Simulation summary

Q: What does AM05 give for antiperovskite Ba3SnO in Pm-3m?
A: The Voigt–Reuss–Hill shear modulus is 27.64 GPa, the Young's modulus (Voigt–Reuss–Hill average) is 67.46 GPa, the second-order elastic constant C$_{11}$ is 75.07 GPa, the second-order elastic constant C$_{12}$ is 22.80 GPa, the second-order elastic constant C$_{44}$ is 28.69 GPa and the VRH Poisson's ratio is 0.221.

Q: What does HSE06 hybrid DFT give for a (11-20) slab of Mg$_{2}$Cd$_{3}$Se$_{3}$Te$_{2}$ in R3m (6.6 Å slab)?
A: The mean nearest-neighbour (NN) spacing is 2.618 Å, the slab thickness between the outermost nuclei is 5.093 Å and the closest atom–atom distance is 2.506 Å.

Task: estimate the HSE06 hybrid DFT result for a (110) slab of B1 InAs (12.0 Å slab).
Answer: work function φ 4.80 eV
As measured, InAs (F-43m) has a work function of 4.9 eV (single crystal, (110) face, n-type).

Q: What does r2SCAN meta-GGA give for Cu2Ni3Ge2 in R-3m?
A: The average DOS within approximately ±0.2 eV of the Fermi level is 0.427 states/eV per atom.

Task: estimate the DFT (PBEsol) result for La$_{2}$GeS$_{5}$ in Pbam.
Answer: formation energy -1.53 eV per atom

Task: estimate the r2SCAN meta-GGA result for RhPd$_{3}$Au$_{5}$ in Imm2.
Answer: atomic volume 16.2 Å³ per atom

Q: What does TM give for neutral Al$_{Ti}$ (next to 2 Al and 10 Ti) in Ti$_{7}$Al in Fm-3m (32-atom simulation cell, Ti-rich chemical potentials) (remark: doubtful: it includes the strain energy of another functional's geometry)?
A: The formation energy E$_{f}$ is -0.18 eV.

Q: What does HSE06 hybrid DFT give for GdPd$_{2}$Ga$_{3}$ in P6/mmm?
A: The polycrystalline shear wave velocity is 2.644 km/s and the θ$_{D}$ from the mean sound velocity is 336.9 K.

Task: estimate the vdW-DF3-opt1 result for the (100) surface of CdHg4S2Se3 in I-4m2 (8.5 Å film).
Answer: theoretical minimum direct band gap 0.587 eV

Task: estimate the r2SCAN+SOC result for TaNb$_{2}$C$_{3}$ in P4/nmm.
Answer: formation energy -0.71 eV per atom

Task: estimate the DFT (PBEsol) result for neutral v$_{Zr}$ (site 1 of 2) in Zr$_{6}$GaAl in P-6m2 (24-atom simulation cell, with respect to the elemental phases).
Answer: formation energy E$_{f}$ 1.97 eV

Q: What does HSE06 hybrid DFT give for neutral Zn$_{In}$ in ZnIn$_{2}$Se$_{4}$ in P-42m (28-atom simulation cell, with respect to the elemental phases) (remark: doubtful: it includes the strain energy of another functional's geometry)?
A: The formation energy E$_{f}$ is 1.38 eV.

Q: What does r2SCAN+D3(BJ)-ATM give for AgCu9 in P4/mmm (remark: doubtful: it includes the strain energy of another functional's geometry)?
A: The formation energy is 0.05 eV per atom.

Task: estimate the HSE12 result for Ti$_{6}$Co$_{2}$NiPd$_{3}$ in Cmmm (remark: doubtful: the cell and its end members may not have kept one structure).
Answer: alloy formation enthalpy from the P4/mmm parent compounds Ti$_{2}$CoPd and Ti$_{2}$NiPd 0.832 meV/atom

Q: What does DFT-LDA give for Zr$_{2}$TiMoSe$_{8}$ in C2/m?
A: The average DOS within approximately ±0.4 eV of the Fermi level is 0.541 states/eV per atom.

Task: estimate the SCAN result for MoNi$_{2}$Si$_{3}$ in R3m.
Answer: average DOS within approximately ±0.4 eV of the Fermi level 0.442 states/eV per atom

Q: What does PET-OMat-S (machine-learned potential) give for Ca$_{2}$MgIn$_{6}$ in P-3m1?
A: The frequency of the lowest Γ-point optical mode (negative values denote imaginary frequencies) is 30.21 cm-1.

Q: What does r2SCAN meta-GGA give for Y$_{6}$PbGeC$_{2}$ in Fm-3m?
A: The bulk modulus K is 85 GPa.

Q: What does DFT (PBEsol) give for neutral Nb$_{Ti}$ in TiNbVSn in F-43m (32 atoms per supercell) (remark: doubtful: the moment doesn't fit the electron count, so bands are partly filled on this k-mesh)?
A: The average DOS within approximately ±0.4 eV of the Fermi level is 0.830 states/eV per atom, the spin polarization around the Fermi energy is -3.31 %, the total spin moment m$_{s}$ of the cell is 1.564 Bohr magnetons and the maximum local spin moment is 0.821 Bohr magnetons.

Q: What does PBEsol+SOC give for W$_{U}$ in YUO$_{4}$ in I4$_{1}$/amd (1 out of 4) (remark: doubtful)?
A: The average DOS within approximately ±0.4 eV of the Fermi level is 0.673 states/eV per atom.

Task: estimate the HSE06 hybrid DFT result for BaFe$_{2}$H$_{6}$ in P6/mmm (remark: doubtful: it includes the strain energy of another functional's geometry).
Answer: formation energy -0.26 eV per atom

Q: What does HSE06 hybrid DFT give for the (010) surface of NbMoAl6 in C2/m (9.7 Å film)?
A: The theoretical band gap is 0.00 eV.

Task: estimate the DFT (PBEsol) result for a (001) slab of TiPt in Pnma (8.2 Å slab).
Answer: theoretical band gap 0.00 eV

Task: estimate the N12 result for Fe substituting for Mn in Mg3MnO4 in Cmmm (1 in 8) (remark: doubtful: it includes the strain energy of another functional's geometry).
Answer: substitution energy 0.85 eV